Computed values

crystal	case	functional	remark	adsorption energy before reaction (negative if bound) [eV]	reaction energy (from the separated reactants to the product) [eV]
otherwise hydrogen-terminated diamond(111)	reaction B(CH3)3(g) → B(CH3)2* + CH3* (dissociative adsorption) at two neighbouring top atoms (bare C and bare C), 0.88 nm² supercell	r2SCAN+rVV10	not checked against measurements; a structure isn't fully relaxed; its electronic state is in doubt	-0.42	-2.25